Calculations on Ta at the Zr position in monoclinic zirconium(IV) oxide (charge 0, spin 1/2, about C1 symmetry, nucleus: Zr with 7 O at 2.06 to 2.27 Å, 3.47 Å from the atom with the most spin) with PBEsol on HSE06 geometries (remark: hardly checked against measurements for such a metal; the isotropic part is numerically unsure by about 3 MHz; the isotropic part lacks core polarization) yield an a_iso(⁹¹Zr) of -6.23 MHz.